Relaxed structures from a DFT study of interstitial C at the C core of the 90° Shockley partial in SiC (F-43m)

They can include metastable forms and reference structures, such as a clean host or a free molecule. Learned potentials proposed many of the starting structures, and made any amorphous part.

The defect in the perfect supercell (C289Si288, charge -2, net moment 2 μB), relaxed in r2SCAN:
577
Lattice="16.0065 -15.0911 0 16.0065 15.0911 0 0 0 12.3218" pbc="T T T"
C 16.007 -13.207 0
Si 17.786 -12.577 0
C 12.449 -10.691 0
C 17.784 -10.691 0
Si 14.227 -10.064 0
Si 19.562 -10.061 0.001
C 8.893 -8.173 0
C 14.226 -8.177 0
C 19.559 -8.175 0.001
Si 10.671 -7.547 0
Si 16.003 -7.549 0.001
Si 21.337 -7.543 0.001
C 10.671 -5.661 0
C 16 -5.663 0.001
C 21.312 -5.656 0.001
C 26.118 -5.262 0.001
Si 7.119 -5.029 0
Si 12.449 -5.033 0.001
Si 17.775 -5.032 0.001
Si 23.079 -5.023 0
C 28.452 -3.182 -0.001
C 7.117 -3.143 0
C 12.449 -3.148 0
C 17.779 -3.146 0.001
C 23.108 -3.136 0
Si 3.565 -2.512 0
Si 8.895 -2.516 0.001
Si 14.227 -2.522 0
Si 19.556 -2.514 0
Si 24.878 -2.479 0
C 3.562 -0.626 0
C 8.894 -0.631 0
C 14.229 -0.637 0.001
C 19.56 -0.628 0
C 24.885 -0.602 0
C 30.234 -0.634 0
Si 0.002 -0.002 0
Si 5.34 0.002 0.001
Si 10.673 -0.008 0
Si 16.006 -0.004 0.001
Si 21.337 0.006 0
Si 26.672 0.003 -0.001
C 5.338 1.889 0
C 10.675 1.877 0.001
C 16.009 1.882 0
C 21.34 1.891 0
C 26.675 1.889 0
Si 7.117 2.515 0
Si 12.458 2.494 0.001
Si 17.786 2.514 0
Si 23.116 2.524 -0.001
Si 28.455 2.515 0
C 7.119 4.405 0.001
C 12.462 4.373 0
C 17.788 4.401 0
C 23.119 4.409 0
Si 8.9 5.026 0.002
Si 14.235 5.018 -0.001
Si 19.566 5.032 0
Si 24.899 5.034 0
C 8.927 6.933 0.001
C 14.24 6.909 0
C 19.569 6.918 0
Si 10.783 7.316 0
Si 16.021 7.545 0
Si 21.346 7.549 0
C 11.232 9.034 -0.001
C 16.038 9.432 0
C 21.349 9.435 0
Si 12.703 10.032 -0.001
Si 17.808 10.062 -0.001
C 17.795 11.949 0
Si 15.116 -12.579 1.54
C 15.116 -10.693 1.54
C 20.454 -10.688 1.54
Si 11.56 -10.062 1.54
Si 16.894 -10.063 1.541
C 11.56 -8.176 1.54
C 16.892 -8.178 1.541
C 22.233 -8.17 1.538
Si 8.005 -7.544 1.54
Si 13.338 -7.548 1.541
Si 18.669 -7.547 1.541
Si 24.013 -7.532 1.546
C 8.007 -5.658 1.54
C 13.336 -5.663 1.54
C 18.659 -5.661 1.542
Si 9.784 -5.031 1.541
Si 15.113 -5.035 1.54
Si 20.431 -5.029 1.545
C 4.453 -3.142 1.541
C 9.783 -3.146 1.541
C 15.115 -3.149 1.541
C 20.443 -3.142 1.542
Si 6.23 -2.514 1.541
Si 11.561 -2.52 1.54
Si 16.891 -2.518 1.541
Si 22.22 -2.507 1.546
Si 27.553 -2.525 1.545
C 0.894 -0.628 1.54
C 6.227 -0.628 1.541
C 11.562 -0.635 1.541
C 16.895 -0.632 1.54
C 22.224 -0.621 1.541
C 27.563 -0.633 1.537
Si 2.672 0.002 1.54
Si 8.005 -0.002 1.54
Si 13.342 -0.01 1.542
Si 18.672 0 1.54
Si 23.999 0.018 1.543
Si 29.343 -0.003 1.54
C 2.67 1.887 1.54
C 8.005 1.884 1.541
C 13.345 1.872 1.544
C 18.674 1.887 1.54
C 24.004 1.9 1.541
C 29.344 1.884 1.54
Si 4.448 2.517 1.54
Si 9.785 2.505 1.542
Si 15.121 2.507 1.541
Si 20.451 2.518 1.54
Si 25.787 2.52 1.54
C 9.788 4.389 1.543
C 15.123 4.394 1.542
C 20.454 4.404 1.54
C 25.788 4.404 1.54
Si 6.227 5.035 1.541
Si 16.901 5.028 1.541
Si 22.232 5.036 1.54
C 16.906 6.914 1.542
C 22.234 6.921 1.54
Si 18.683 7.547 1.541
C 18.69 9.433 1.543
Si 20.463 10.063 1.541
C 15.131 11.946 1.542
Si 16.907 12.579 1.541
C 23.901 -5.647 1.591
C 25.741 -3.047 1.59
Si 11.586 4.965 1.568
C 11.609 6.82 1.593
Si 13.37 7.524 1.558
C 13.445 9.419 1.592
Si 15.185 10.058 1.567
Si 25.606 -4.902 1.664
C 10.656 9.442 3.05
C 16.006 -13.207 3.08
Si 17.785 -12.577 3.081
C 12.449 -10.691 3.08
C 17.785 -10.692 3.081
Si 14.227 -10.063 3.081
Si 19.563 -10.061 3.081
C 8.894 -8.173 3.08
C 14.226 -8.178 3.081
C 19.558 -8.176 3.081
Si 10.672 -7.546 3.081
Si 16.003 -7.549 3.08
Si 21.335 -7.543 3.082
C 10.671 -5.661 3.08
C 15.998 -5.663 3.081
C 21.297 -5.656 3.099
Si 7.12 -5.028 3.081
Si 12.448 -5.034 3.08
Si 17.773 -5.032 3.083
Si 23.056 -5.019 3.117
C 7.117 -3.143 3.081
C 12.449 -3.148 3.081
C 17.778 -3.146 3.081
C 23.097 -3.128 3.095
C 28.455 -3.146 3.079
Si 3.564 -2.513 3.081
Si 8.895 -2.516 3.08
Si 14.227 -2.521 3.081
Si 19.554 -2.513 3.082
Si 24.866 -2.459 3.115
C 3.56 -0.627 3.081
C 8.895 -0.631 3.081
C 14.23 -0.637 3.082
C 19.558 -0.627 3.081
C 24.88 -0.589 3.098
C 30.234 -0.632 3.079
Si 0 -0.002 3.08
Si 5.338 0.001 3.081
Si 10.674 -0.006 3.083
Si 16.006 -0.005 3.08
Si 21.335 0.006 3.081
Si 26.672 0.005 3.082
C 5.338 1.888 3.081
C 10.675 1.878 3.083
C 16.009 1.881 3.081
C 21.339 1.892 3.08
C 26.676 1.89 3.08
Si 7.117 2.516 3.081
Si 12.46 2.49 3.091
Si 17.786 2.514 3.08
Si 23.117 2.526 3.082
Si 28.455 2.514 3.079
C 7.116 4.403 3.08
C 12.47 4.363 3.103
C 17.79 4.4 3.081
C 23.119 4.409 3.08
Si 8.896 5.029 3.079
Si 14.241 5.016 3.09
Si 19.567 5.032 3.08
Si 24.898 5.033 3.08
C 8.894 6.918 3.08
C 14.251 6.901 3.094
C 19.57 6.918 3.081
Si 10.673 7.538 3.069
Si 16.025 7.539 3.088
Si 21.346 7.549 3.08
C 16.049 9.427 3.101
C 21.35 9.434 3.081
Si 12.457 10.061 3.066
Si 17.812 10.061 3.091
C 17.794 11.947 3.082
Si 14.231 12.573 3.08
Si 15.117 -12.578 4.621
C 15.116 -10.693 4.621
C 20.453 -10.689 4.621
Si 11.56 -10.061 4.621
Si 16.894 -10.064 4.621
C 11.56 -8.176 4.621
C 16.892 -8.178 4.621
C 22.229 -8.172 4.621
Si 8.007 -7.543 4.621
Si 13.337 -7.549 4.62
Si 18.668 -7.546 4.622
Si 24.008 -7.541 4.622
C 8.008 -5.657 4.62
C 13.335 -5.663 4.621
C 18.654 -5.66 4.627
C 23.997 -5.653 4.625
Si 9.784 -5.031 4.62
Si 15.111 -5.035 4.621
Si 20.424 -5.027 4.631
Si 25.78 -5.026 4.621
C 15.114 -3.15 4.62
C 4.452 -3.142 4.622
C 9.784 -3.145 4.621
C 20.436 -3.139 4.626
C 25.778 -3.135 4.624
Si 6.229 -2.513 4.621
Si 11.562 -2.519 4.622
Si 16.889 -2.518 4.62
Si 22.211 -2.502 4.628
Si 27.563 -2.514 4.621
C 0.89 -0.63 4.62
C 6.228 -0.627 4.621
C 11.563 -0.634 4.622
C 16.894 -0.632 4.62
C 22.22 -0.616 4.625
C 27.563 -0.629 4.62
Si 2.669 0 4.621
Si 8.007 0.001 4.622
Si 13.343 -0.012 4.624
Si 18.669 0.001 4.62
Si 23.996 0.025 4.631
Si 29.343 -0.003 4.619
C 2.669 1.886 4.621
C 8.006 1.887 4.621
C 13.348 1.87 4.628
C 18.674 1.887 4.62
C 24.002 1.905 4.625
C 29.344 1.884 4.62
Si 4.448 2.516 4.621
Si 9.785 2.513 4.62
Si 15.123 2.506 4.625
Si 20.451 2.52 4.62
Si 25.785 2.519 4.621
C 9.786 4.401 4.621
C 15.129 4.391 4.626
C 20.455 4.405 4.619
C 25.788 4.404 4.621
Si 6.225 5.032 4.62
Si 11.568 5.025 4.623
Si 16.904 5.025 4.623
Si 22.231 5.037 4.619
C 11.563 6.918 4.618
C 16.91 6.911 4.626
C 22.235 6.922 4.62
Si 13.345 7.541 4.621
Si 18.685 7.545 4.623
C 13.338 9.429 4.617
C 18.693 9.431 4.627
Si 15.125 10.057 4.622
Si 20.466 10.063 4.624
C 15.12 11.944 4.62
Si 16.899 12.574 4.62
C 16.007 -13.207 6.161
Si 17.785 -12.577 6.161
C 12.448 -10.691 6.161
C 17.785 -10.691 6.161
Si 14.226 -10.064 6.161
Si 19.563 -10.061 6.161
C 8.894 -8.172 6.161
C 14.225 -8.178 6.161
C 19.56 -8.174 6.161
Si 10.671 -7.547 6.16
Si 16.002 -7.549 6.162
Si 21.338 -7.542 6.162
C 10.671 -5.661 6.161
C 15.994 -5.664 6.162
C 21.328 -5.655 6.162
Si 7.122 -5.029 6.16
Si 12.448 -5.034 6.162
Si 17.766 -5.032 6.161
Si 23.107 -5.024 6.161
C 7.119 -3.142 6.161
C 12.45 -3.149 6.161
C 17.773 -3.145 6.161
C 23.108 -3.136 6.161
C 28.454 -3.145 6.16
Si 3.561 -2.514 6.161
Si 8.896 -2.514 6.162
Si 14.227 -2.524 6.161
Si 19.548 -2.51 6.161
Si 24.888 -2.506 6.161
C 3.559 -0.628 6.161
C 8.895 -0.629 6.161
C 14.232 -0.641 6.161
C 19.555 -0.624 6.161
C 24.889 -0.618 6.16
C 30.233 -0.631 6.161
Si 0 -0.002 6.161
Si 5.338 0.001 6.161
Si 10.674 -0.003 6.161
Si 16.007 -0.006 6.162
Si 21.331 0.012 6.161
Si 26.672 0.002 6.16
C 5.337 1.888 6.161
C 10.675 1.884 6.161
C 16.013 1.878 6.161
C 21.337 1.896 6.161
C 26.675 1.888 6.161
Si 7.116 2.516 6.161
Si 12.456 2.509 6.162
Si 17.788 2.512 6.161
Si 23.113 2.532 6.16
Si 28.455 2.514 6.161
C 7.116 4.404 6.161
C 12.456 4.398 6.161
C 17.793 4.398 6.161
C 23.118 4.414 6.16
Si 8.896 5.032 6.162
Si 14.235 5.025 6.161
Si 19.569 5.031 6.161
Si 24.899 5.035 6.161
C 8.893 6.92 6.161
C 14.235 6.913 6.161
C 19.574 6.916 6.16
Si 10.673 7.544 6.16
Si 16.015 7.542 6.161
Si 21.35 7.549 6.161
C 10.668 9.434 6.161
C 16.013 9.428 6.16
C 21.355 9.435 6.161
Si 12.452 10.059 6.162
Si 17.794 10.06 6.16
C 17.789 11.946 6.161
Si 14.228 12.573 6.16
Si 15.116 -12.579 7.701
C 15.116 -10.693 7.701
C 20.454 -10.689 7.702
Si 11.56 -10.062 7.701
Si 16.894 -10.063 7.702
C 11.559 -8.176 7.701
C 16.892 -8.178 7.701
C 22.229 -8.171 7.702
Si 8.006 -7.543 7.701
Si 13.337 -7.548 7.702
Si 18.668 -7.546 7.701
Si 24.007 -7.542 7.701
C 8.008 -5.658 7.701
C 13.335 -5.663 7.702
C 18.654 -5.66 7.697
C 23.997 -5.653 7.698
Si 9.785 -5.03 7.702
Si 15.11 -5.036 7.702
Si 20.424 -5.027 7.692
Si 25.781 -5.024 7.701
C 15.114 -3.15 7.702
C 4.453 -3.142 7.7
C 9.784 -3.145 7.701
C 20.436 -3.139 7.697
C 25.778 -3.134 7.697
Si 6.23 -2.513 7.701
Si 11.561 -2.52 7.701
Si 16.889 -2.518 7.703
Si 22.212 -2.501 7.694
Si 27.562 -2.516 7.7
C 0.891 -0.63 7.701
C 6.228 -0.627 7.701
C 11.563 -0.634 7.701
C 16.894 -0.632 7.702
C 22.22 -0.616 7.697
C 27.563 -0.629 7.701
Si 2.67 0 7.701
Si 8.006 0 7.701
Si 13.343 -0.011 7.699
Si 18.67 0.001 7.702
Si 23.995 0.024 7.69
Si 29.344 -0.002 7.702
C 2.669 1.886 7.701
C 8.006 1.887 7.702
C 13.348 1.87 7.695
C 18.674 1.887 7.702
C 24.002 1.905 7.695
C 29.344 1.884 7.701
Si 4.447 2.516 7.701
Si 9.786 2.514 7.702
Si 15.123 2.506 7.698
Si 20.451 2.52 7.702
Si 25.785 2.52 7.701
C 9.786 4.402 7.702
C 15.128 4.392 7.696
C 20.455 4.405 7.702
C 25.788 4.405 7.701
Si 6.226 5.033 7.702
Si 11.567 5.025 7.7
Si 16.904 5.026 7.699
Si 22.232 5.038 7.702
C 11.563 6.919 7.705
C 16.91 6.911 7.696
C 22.235 6.922 7.702
Si 13.346 7.542 7.701
Si 18.686 7.545 7.698
C 13.339 9.429 7.704
C 18.693 9.432 7.694
Si 15.125 10.057 7.699
Si 20.465 10.063 7.697
C 15.119 11.944 7.701
Si 16.899 12.575 7.701
C 16.006 -13.207 9.241
Si 17.785 -12.577 9.242
C 12.449 -10.691 9.242
C 17.785 -10.691 9.242
Si 14.227 -10.063 9.242
Si 19.563 -10.061 9.242
C 8.894 -8.173 9.242
C 14.226 -8.178 9.242
C 19.559 -8.175 9.242
Si 10.672 -7.546 9.242
Si 16.003 -7.549 9.242
Si 21.335 -7.543 9.241
C 10.671 -5.661 9.242
C 15.999 -5.663 9.242
C 21.298 -5.656 9.225
Si 7.12 -5.028 9.241
Si 12.448 -5.034 9.242
Si 17.773 -5.032 9.241
Si 23.057 -5.019 9.208
C 7.117 -3.143 9.241
C 12.449 -3.148 9.242
C 17.778 -3.146 9.242
C 23.097 -3.128 9.227
C 28.455 -3.146 9.242
Si 3.564 -2.513 9.24
Si 8.895 -2.516 9.241
Si 14.227 -2.521 9.242
Si 19.554 -2.513 9.241
Si 24.866 -2.458 9.205
C 3.56 -0.627 9.241
C 8.895 -0.63 9.241
C 14.23 -0.637 9.241
C 19.558 -0.626 9.242
C 24.88 -0.588 9.223
C 30.234 -0.631 9.242
Si 0.001 -0.002 9.241
Si 5.338 0.001 9.241
Si 10.674 -0.005 9.242
Si 16.006 -0.005 9.242
Si 21.335 0.006 9.24
Si 26.672 0.005 9.241
C 5.338 1.888 9.242
C 10.675 1.879 9.24
C 16.009 1.882 9.241
C 21.339 1.892 9.241
C 26.676 1.89 9.241
Si 7.117 2.517 9.242
Si 12.46 2.49 9.231
Si 17.786 2.514 9.242
Si 23.117 2.526 9.24
Si 28.455 2.514 9.241
C 7.116 4.404 9.242
C 12.47 4.364 9.22
C 17.79 4.4 9.241
C 23.119 4.41 9.241
Si 8.896 5.029 9.242
Si 14.241 5.016 9.234
Si 19.567 5.032 9.241
Si 24.898 5.033 9.241
C 8.894 6.919 9.243
C 14.251 6.902 9.227
C 19.57 6.918 9.241
Si 16.026 7.54 9.232
Si 21.346 7.549 9.241
C 16.05 9.427 9.219
C 21.35 9.435 9.24
Si 17.812 10.061 9.231
C 17.795 11.948 9.239
Si 14.231 12.574 9.243
Si 10.673 7.539 9.256
C 10.657 9.443 9.273
Si 12.458 10.062 9.253
C 23.903 -5.647 10.732
Si 25.607 -4.901 10.659
C 25.74 -3.046 10.731
C 11.609 6.821 10.729
C 13.447 9.419 10.728
Si 15.117 -12.578 10.782
C 15.117 -10.693 10.782
C 20.454 -10.688 10.782
Si 11.56 -10.061 10.782
Si 16.895 -10.064 10.782
C 11.56 -8.175 10.782
C 16.892 -8.178 10.782
C 22.234 -8.17 10.785
Si 8.006 -7.543 10.782
Si 13.337 -7.549 10.781
Si 18.669 -7.547 10.782
Si 24.015 -7.53 10.777
C 8.006 -5.658 10.781
C 13.336 -5.663 10.782
C 18.659 -5.661 10.781
Si 9.783 -5.032 10.781
Si 15.113 -5.034 10.783
Si 20.432 -5.028 10.778
C 4.452 -3.142 10.781
C 9.783 -3.146 10.782
C 15.115 -3.149 10.782
C 20.442 -3.141 10.781
Si 6.229 -2.514 10.781
Si 11.561 -2.519 10.783
Si 16.892 -2.518 10.782
Si 22.219 -2.508 10.777
Si 27.555 -2.523 10.776
C 0.893 -0.627 10.781
C 6.228 -0.628 10.782
C 11.562 -0.635 10.782
C 16.894 -0.632 10.782
C 22.224 -0.621 10.78
C 27.563 -0.632 10.784
Si 2.671 0.002 10.782
Si 8.006 -0.001 10.782
Si 13.342 -0.011 10.781
Si 18.671 0 10.782
Si 24 0.019 10.778
Si 29.342 -0.004 10.781
C 2.67 1.887 10.782
C 8.005 1.884 10.782
C 13.345 1.872 10.779
C 18.674 1.886 10.782
C 24.004 1.9 10.78
C 29.344 1.884 10.782
Si 4.449 2.517 10.782
Si 9.784 2.505 10.781
Si 15.121 2.508 10.782
Si 20.452 2.519 10.782
Si 25.786 2.519 10.781
C 9.789 4.39 10.78
C 15.124 4.394 10.78
C 20.454 4.405 10.782
C 25.788 4.404 10.781
Si 6.226 5.034 10.782
Si 11.587 4.968 10.755
Si 16.901 5.028 10.78
Si 22.231 5.035 10.781
C 16.905 6.915 10.78
C 22.234 6.921 10.781
Si 13.37 7.524 10.764
Si 18.683 7.547 10.781
C 18.69 9.433 10.778
Si 15.188 10.059 10.754
Si 20.464 10.063 10.78
C 15.132 11.946 10.779
Si 16.907 12.579 10.78
Si 14.234 12.571 12.32
